First-principles data

Crystal, Space group, Case, Functional, Remark, Result
Zr2TiTe6, -, "neutral Te vacancy (next to 2 Ti and 1 Zr) in a sheet, 27-atom cell", r2SCAN, -, thickness between the outermost atoms 3.677 angstrom; mean outward displacement of first-shell atoms from the defect site 0.368 angstrom; displacement d_max of the most displaced host atom 0.400 angstrom
(11-20)-oriented F₂NiPt surface, "R-3m, #166", 8.4 Å film, mBEEF, -, maximum local spin moment 1.740 μB
Co₄Si₅, "P2₁/m, #11", "Au at the Co position (Au_Co) (site 1 of 4), 1 in 16", r2SCAN+rVV10, -, density of states within about 0.4 eV of the Fermi energy 0.235 states/eV per atom
Ge₇Si₅, "Pm, #6", "neutral Si-on-Ge antisite (Si_Ge) (site 7 of 7), 24-atom cell, Si-rich", r2SCAN+SOC, doubtful: it includes the strain energy of another functional's geometry, formation enthalpy 0.01 eV